Formula & Case & Functional & Work function [eV] \\
\hline
rhombohedral LaCuO$_{3}$ (11-20) surface & 8.2 Å slab & LDA & 6.44 \\